Calculated properties

compound & method & remark & result \\
\hline
P63/mmc Zr3Al3C5(0001) on P63mc ZnO(11-20), fit 3 & r2SCAN+rVV10 & this method failed a lab check: work of separation & separation work 2.77 J m⁻² \\
Co2FeSi(111) (Fm-3m)/CdF2(111) (Fm-3m) & r2SCAN+rVV10 & this method failed a lab check: work of separation & separation work 1.58 J m⁻² \\
Ba2SnO4(001) (I4/mmm)/CaO2(001) (I4/mmm) & r2SCAN+rVV10 & - & separation work 0.540 J m⁻²; shortest nearest-neighbor distance across the interface 2.20 angstrom; interfacial dipole -0.541 eV \\
MoTe2(0001) (P6_3/mmc)/GeSe(100) (Pnma) & r2SCAN+rVV10 & - & separation work 0.361 J m⁻²; shortest nearest-neighbor distance across the interface 3.53 angstrom; interfacial dipole -0.0994 eV \\
BaTe(100) (Fm-3m)/Ba3As14(001) (P2_1/c) & r2SCAN+rVV10 & - & separation work 0.260 J m⁻²; shortest nearest-neighbor distance across the interface 3.22 angstrom; interfacial dipole -0.306 eV \\
MoSe2(0001) (P6_3/mmc)/Bi2OS2(001) (P4/nmm) & r2SCAN+rVV10 & - & separation work 0.366 J m⁻²; shortest nearest-neighbor distance across the interface 3.68 angstrom; interfacial dipole 0.0252 eV \\
RuO2(110) (P4_2/mnm)/IrO2(110) (P4_2/mnm) & r2SCAN+rVV10 & - & separation work 3.81 J m⁻²; shortest nearest-neighbor distance across the interface 1.93 angstrom; work function difference (RuO2 minus IrO2) -0.563 eV \\
NaMgF3(010) (Pnma)/WO3(001) (P4/nmm) & r2SCAN+rVV10 & - & separation work 0.395 J m⁻²; shortest nearest-neighbor distance across the interface 2.11 angstrom; interfacial dipole 0.424 eV \\
KCl(110) (Fm-3m)/Ba4Ta2O9(0001) (P6_3/m), fit 2 & r2SCAN+rVV10 & - & separation work 0.747 J m⁻²; shortest nearest-neighbor distance across the interface 2.46 angstrom; interfacial dipole 1.36 eV \\
HfZrO4(101) (P-1) [baddeleyite (-101)]/K2PdCl4(201) (P4/mmm) & r2SCAN+rVV10 & - & separation work 0.326 J m⁻²; shortest nearest-neighbor distance across the interface 2.59 angstrom; interfacial dipole 0.443 eV \\
bilayer VIrTe4 & r2SCAN+rVV10 & this method failed a lab check: work of separation & interfacial work of separation 0.416 J m⁻² \\
Ga2O3(01-12) (R-3c)/ZnO(10-10) (P6_3mc) & r2SCAN+rVV10 & - & separation work 1.35 J m⁻²; shortest nearest-neighbor distance across the interface 1.94 angstrom; interfacial dipole -0.113 eV \\